First-principles data

gaseous AsFCl2, name: dichlorofluoroarsine
functional: G0W0@ωB97X-D3(BJ)//ωB97X-D3(BJ)
remark: not checked against measurements
binding energy of the occupied level numbered 9 from the HOMO, degenerate sets counted once: 20.6 eV
binding energy of the occupied level numbered 10 from the HOMO, degenerate sets counted once: 25.4 eV
binding energy of the occupied level numbered 11 from the HOMO, degenerate sets counted once: 26.7 eV
binding energy of the occupied level numbered 12 from the HOMO, degenerate sets counted once: 37.1 eV

gaseous AsF2Br, name: bromodifluoroarsine
functional: G0W0@ωB97X-D3(BJ)//ωB97X-D3(BJ)
remark: not checked against measurements
binding energy of the occupied level numbered 9 from the HOMO, degenerate sets counted once: 21.1 eV
binding energy of the occupied level numbered 10 from the HOMO, degenerate sets counted once: 25.3 eV
binding energy of the occupied level numbered 11 from the HOMO, degenerate sets counted once: 37.2 eV

gaseous SeH(SiMe3), name: hydrido(trimethylsilyl)selenium
functional: G0W0@ωB97X-D3(BJ)//ωB97X-D3(BJ)
remark: not checked against measurements
binding energy of the occupied level numbered 9 from the HOMO, degenerate sets counted once: 21.6 eV
binding energy of the occupied level numbered 10 from the HOMO, degenerate sets counted once: 22.3 eV
binding energy of the occupied level numbered 11 from the HOMO, degenerate sets counted once: 23.2 eV